Calculated properties

Calculations on a surface Ti atom (bonded to 6 O; 1.5 Å below the adsorbate-free surface's top heavy atom) beside intact adsorbed BuPO3H2 on hydroxylated (001) face of anatase-phase TiO2 bearing 4.7 terminal OH groups per square nanometer (areal coverage of 0.78 per square nanometer) with HSE06 ΔSCF on r2SCAN+rVV10 geometries (remark: its lab check passed, but had no case like this; the real surface's full reconstruction is left out; less sure for a transition metal in a compound) yield a Ti 2p3/2 chemical shift referenced to the substrate's own Ti 2p3/2 line of -0.56 eV.

Calculations on a surface Ti atom (bonded to 5 N, and to F of the adsorbate; 0.1 Å below the adsorbate-free surface's top heavy atom) beside intact adsorbed CF3 on clean TiN(100) surface (areal coverage of 0.86 per square nanometer) with r2SCAN ΔSCF on r2SCAN+rVV10 geometries (remark: its lab check passed, but had no case like this) yield a Ti 2p3/2 chemical shift referenced to the substrate's own Ti 2p3/2 line of 0.25 eV, an initial-state term of ΔE_B(Ti 2p3/2) relative to the substrate line of 0.37 eV and a Ti 2p3/2 XPS shift due to final-state effects, measured from the substrate's own peak of -0.12 eV.